Computed values

| Compound | Case | Functional | Remark | Surface formation energy (mean of both faces, relative to the crystal and free HF at 0 K) [J m-2] | ΔE vs. bulk m-phase (P21/c) and free HF at 0 K [meV per cation] | E_ads per HF on the clean slab (negative if exothermic) [eV] |
|---|---|---|---|---|---|---|
| M-phase (P21/c) Hf₀.₅Zr₀.₅O₂ (1̄11) film with 5 layers of metal ions and vacuum on both sides | Hf and Zr in alternate planes, with 4 HF taken up on each face per 44 Å² cell | r²SCAN+rVV10 | not checked against measurements | -1.1 | -293.2 | -1.713 |